the reaction SiH2OC(CH3)(CHC(CH3)(O))* → acac* + SiH2* on Ru(10-15), acac: acetylacetonate; RPBE//rev-vdW-DF2 (remark: not checked against measurements); ΔE of reaction with adsorbates at infinite separation: -0.55 eV
otherwise clean Si(001)-2×1, with its top layer of Ge, reaction H* + H* → H2(g) (recombinative desorption) at neighbouring atoms of two dimers in one row (Ge-H and Ge-H), 2.36 nm² cell; r2SCAN+rVV10 (remark: not checked against measurements; a state with two lone dangling bonds may have a lower, spin-polarized form); energy of reaction to the separated products: 0.99 eV; ΔE_rxn (adsorbed products, before desorption): 0.91 eV; E_des of the gaseous product: 0.08 eV
transfer of one hydrogen atom from adsorbed Mo(NH3)F to the Mo/N-terminated β-Mo2N(001) surface to leave adsorbed Mo(NH2)F; RPBE//rev-vdW-DF2 (remark: this method puts whole depositions too far uphill); ΔE of reaction with adsorbates at infinite separation: -0.90 eV
clean InN (11-20) facet, reaction Be (adatom) + In (top layer) → Be (top layer) + In (adatom) (an adatom's exchange into the top layer), 1.40 nm² surface cell; r2SCAN+rVV10 (remark: not checked against measurements); energy change of the reaction: -1.75 eV; ΔE_rxn, product at the best site found: -2.13 eV
the reaction Rh(MeCp)(chd)* + O* → Rh(cyclo[C(CH2)CHCHCHCH])(chd)* + OH* on Rh(111), chd: 1,3-cyclohexadiene; rev-vdW-DF2 (remark: this method puts whole depositions too far uphill); ΔE of reaction with adsorbates at infinite separation: -1.95 eV
reaction dmap* → CH3N(CH3)CH2C(CH3)O* + H* on Ni-terminated δ-Ni2Si(100) (axes b < a < c), dmap: 1-dimethylamino-2-propoxide; r2SCAN+rVV10//rev-vdW-DF2 (remark: not checked against measurements); ΔE of reaction with adsorbates at infinite separation: 0.53 eV
Ir(CH2CHCH2)(CO)3* fragmentation step giving Ir(CO)3* + CH2CHCH2* on an Ir(211) slab; r2SCAN+rVV10//rev-vdW-DF2 (remark: this method puts whole depositions too far uphill); ΔE of reaction with adsorbates at infinite separation: -2.55 eV
slab of Si(110) whose top-layer atoms are each capped with one F, etch step (*Si)SiF3 → *SiF + SiF2(g) (SiF2 leaving; once the site has reacted with 2 F2), 1.25 nm² surface cell; rev-vdW-DF2//r2SCAN+rVV10 (remark: not checked against measurements; may include the relief of strain in an etched pit); reaction energy (to the adsorbed products, before desorption): 0.64 eV
elementary step HCHO* + * → CH2* + O* on Mo(321); RPBE//rev-vdW-DF2 (remark: not checked against measurements); ΔE of reaction with adsorbates at infinite separation: -1.28 eV
Cu2O(100) with 5.6 bridging OH per nm² (a model of copper's native oxide), reaction Mo(NMe2)4 → Mo(NMe2)3* + NMe2* (with further changes of bonds; Mo(NMe2)4 = tetrakis(dimethylamido)molybdenum), 1.43 nm² cell; r2SCAN+rVV10 (remark: not checked against measurements; other bonds change too); ΔE_rxn (separated reactants → adsorbed products): -1.61 eV
Al(C2H5)I2(ads) → AlI2(ads) + C2H5(ads) on Al3Ti(110) with Al termination; RPBE//rev-vdW-DF2 (remark: this method puts whole depositions too far uphill); ΔE of reaction with adsorbates at infinite separation: 0.06 eV
the reaction Ti(NH2)Cl* → Ti(NH2)* + Cl* on N/Ti-terminated TiN(100); r2SCAN+rVV10//rev-vdW-DF2 (remark: this method puts whole depositions too far uphill); ΔE of reaction with adsorbates at infinite separation: 1.51 eV